Crystal  Space group  System  Functional  Result
AgYSe2  P2/m  on the lattice of YAgS2  DD-RSH-CAM+SOC  calculated smallest direct gap 2.565 eV
Mg6Se2TeS3  P1  -  r2SCAN  electron effective mass 0.24 electron masses
AlGa2YAs4  I-42m  -  PBEsol  shear modulus (Hill average) 14.53 GPa; Young's modulus (Hill average) 40.40 GPa; elastic constant C11 77.35 GPa; elastic constant C12 52.66 GPa; elastic constant C13 52.88 GPa
Hf2TeSeS8  P-1  -  HSE06+D3(BJ)  formation energy -0.86 eV per atom